At the HSE06 on r²SCAN geometries level, Tl on Si's site at the 30° Shockley partial in Si (Fd-3m) (Burgers vector 1/6⟨112⟩, line along ⟨110⟩, glide plane (111), core structure: glide set, with its core atoms paired along the line, one defect per 15.4 Å of line) (remark: the same calculation in r2SCAN missed its lab check) shows a binding energy to the dislocation in charge state -1 (positive = attractive) of 0.53 eV, a binding energy to the dislocation in charge state +1 (positive = attractive) of 1.02 eV and a binding energy to the dislocation in charge state 0 (positive = attractive) of 0.80 eV.